DFT results

Compound; Symmetry; System; Method; Remark; Result
bare α-Al2O3 (0001) substrate; -; "surface O atom (bonded to 5 Al; 2.2 Å below the adsorbate-free surface's top heavy atom; one of 2 alike) beside reacted AlMe3 (split into CH3Al (on O) and 2 × CH3 (on Al)), surface coverage 0.73 nm⁻²"; HSE06 ΔSCF on r²SCAN+rVV10 geometries; "its lab check passed, but had no case like this; other products may be lower"; "O 1s binding energy (referenced to the vacuum level of the adsorbate-free surface, calibrated to one measured line) 535.63 eV; O 1s relative binding energy (substrate line set to zero) 0.39 eV"
peroxide defect formed by hole self-trapping (charge state +2) in low-density a-InGaZnO4 (5.53 g/cm³); -; within a few angstroms of one oxygen site at the valence band top, originally bonded to gallium at 1.84 Å and zinc at 1.87 and 1.91 Å, Fermi level at the conduction band bottom, relative to the film without the defect; r2SCAN meta-GGA; "a learned potential made the glass; not checked against measurements, and a related check on crystals missed; one site in one model; the holes would rather be in the valence band"; formation energy of the defect in the +2 charge state 3.03 eV
amorphous WO3 with 4.1 OH per nm² (a model of tungsten's native oxide); -; "reaction [C2H3O2]* + Ru(EtCp)2 → EtCp* + [C2H3O2]Ru(EtCp) (Ru(EtCp)2 = bis(ethylcyclopentadienyl)ruthenium) at a full inhibitor layer of acetic acid (bound by AcOH + OH* → C2H3O2* + H2O; 3.4 per nm²), 1.46 nm² cell"; HSE06-D3(BJ)//r²SCAN+rVV10; "not checked against measurements; from a constrained structure, not a true saddle; its electronic state is in doubt; one patch of a glass that a learned potential made"; "ETS − E(separated reactants) 2.53 eV; energy barrier with respect to the adsorbed state 3.46 eV"
NH2 + O → NH + OH reaction with all species adsorbed on Al/Ir-terminated IrAl(110); -; -; harmonic transition-state theory on RPBE//rev-vdW-DF2; -; "lg(kf/s⁻¹) at 200 °C, site-normalised, unit coverages 3.2; lg(kf/s⁻¹) at 300 °C, site-normalised, unit coverages 4.9; lg(kf/s⁻¹) at 400 °C, site-normalised, unit coverages 6.1; log10 of the reverse rate constant in s⁻¹ at 300 °C, per site at unit coverages 6.5"
amorphous HfO2 and amorphous SiO2 between TiN(001) electrodes with 1.7 more O per nm²; -; "O atom (bonded to 2 Si at 1.60 to 1.63 Å with an angle of 156°; 2.5 Å from the defect's centre; 4.5 Å into the amorphous SiO2 from the electrode's outer plane) at F on O's site (2.1 Å into the amorphous SiO2 from the electrode's outer plane) in a stack"; PBEsol ΔSCF on r²SCAN geometries; "atoms' shifts narrowly missed their lab check; one small model of the interface"; "change in the same atom's O 1s binding energy on introducing the defect 0.65 eV; initial-state part of the defect-induced O 1s BE shift (same atom, with vs. without the defect) 0.47 eV; final-state (screening) contribution to the O 1s binding energy shift relative to the same atom in the defect-free structure 0.18 eV"
the gas-phase dissociative electron attachment e⁻ + GeFBr3 → GeFBr2⁻ + Br; -; -; B2GP-PLYP-D3(BJ)//ωB97X-D3(BJ); not checked against measurements; thermochemical threshold at 0 K -0.62 eV
HfSiO4; I41/amd; Sb on Hf's site, charge +1, atom: Si with 4 O at 1.62 to 1.66 Å, 3.6 Å from the defect; HSE06 ΔSCF on r²SCAN geometries; "such values missed their lab check; the frozen core may make Si's shifts 10 to 20% too large"; EB(Si 2p) − EB(Si 2p, perfect crystal) 0.50 eV
P42/nmc tetragonal Hf0.5Zr0.5O2 containing 3.12% germanium on the metal sites; -; σ = 0, single SQS configuration, Zr16Hf15GeO64; HSE06 hybrid DFT; not checked against measurements; ε∞ (mean) 4.58
α-cristobalite SiO2(101) with 4.9 Si-H per nm²; -; (dimethylamino)trimethylsilane adsorbed, 1.63 nm² cell, gas at 10 Pa; transition-state theory on optB88-vdW//r²SCAN+rVV10; not checked against measurements; log₁₀ of the equilibrium fractional surface coverage of the undissociated molecule at 250 °C, reactions excluded -8.1
NiAl (nickel monoaluminide); Pm-3m, No. 221; diffusion of interstitial hydrogen, without tunneling correction, p(H2) = 1 bar, dilute limit assumed, compound formation ignored; r²SCAN + harmonic transition-state theory; not checked against measurements; "log₁₀[Φ/(atoms m⁻¹ s⁻¹)] at 100 °C 1.6; log₁₀[Φ/(atoms m⁻¹ s⁻¹)] at 400 °C 9.6; log₁₀[Φ/(atoms m⁻¹ s⁻¹)] at 800 °C 13.3"
gas-phase dissociative ionization e⁻ + GeMeI → GeI + CH3⁺ + 2 e⁻; -; -; ωB97M-V//ωB97X-D3(BJ); not checked against measurements; thermochemical threshold at 0 K 12.36 eV
calcium-doped Hf0.5Zr0.5O2 in the polar Pca2_1 phase, Ca on 3.12% of cation sites with compensating V_O on 1.56% of O sites; -; (001) layer under equibiaxial strain of +3%, one Zr16Hf15CaO63 special quasi-random cell, domain-wall-free switching with interchange of spacer and polar sublayers; DFT-LDA; "the same calculation in r2SCAN+rVV10 missed its lab check; real films switch at far lower fields"; "intrinsic coercive field from the maximum slope of the switching path, forward 27.2 MV/cm; Ec (intrinsic, max. path slope, backward) 23.3 MV/cm"
Si2Cl6 adsorbed on hydroxylated wurtzite ZnO(10-10), with 3.0 terminal OH, 3.0 bridging OH and 3.0 H2O per nm²; -; coverage 0.75 per nm², intact; RPBE-D3//r²SCAN+rVV10; "not checked against measurements; at best metastable, as a reacted form is lower in r2SCAN+rVV10; a bond of the surface opens"; binding energy to the surface (negative if bound) -0.92 eV
HfZrO4 (hafnium zirconate); Pc, No. 7; point defect N_O, polar orthorhombic phase, Hf and Zr in alternate (001) planes, charge 0, spin 1/2, on the O site with 2 Hf and 1 Zr at a mean 2.11 Å, about C1 symmetry, nucleus: Zr with 6 O at 2.04 to 2.29 Å and 1 N at 2.20 Å, 2.2 Å from the atom with the most spin; DD-PBE0 on HSE06 geometries; "this charge is never the stable one; the isotropic part lacks core polarization"; axial hyperfine parameter b of ⁹¹Zr (defined by A∥ = a + 2b) -0.66 MHz
amorphous Si3N4 with 4.3×10¹⁴ cm⁻² NH2 and 4.3×10¹⁴ cm⁻² NH; -; "reaction MoO2Br2 → MoO2Br2* (in which the surface's Si-N bond parts) at a full inhibitor layer of acetic acid (bound by AcOH + NH2* → C2H3O2* + NH3; 4.3 per nm²), less one molecule per cell,, 10 Pa gas pressure, 1.16 nm² cell"; transition-state theory on rev-vdW-DF2//r²SCAN+rVV10; "not checked against measurements; its edge-sharing tetrahedra may be unusually reactive; one patch of a glass that a learned potential made; the slab has a lower form; with estimated vibrations"; log10 of the first-order rate constant for reaction of the adsorbed species, in s⁻¹, at 400 °C 4.5
Ru(0001) (clean surface); -; "C atom (in CH3O2S; bonded to 3 H and S) of reacted MeSO3H (split into CH3O2S (on Ru) and OH (on Ru)), surface coverage 0.99 nm⁻²"; RPBE ΔSCF on r²SCAN+rVV10 geometries; "not checked against measurements; other products may be lower"; core-level C 1s binding-energy shift (relative to C bonded to 3 H and S in gaseous MeSO3H, after adding the adsorbate-free surface's work function) -1.95 eV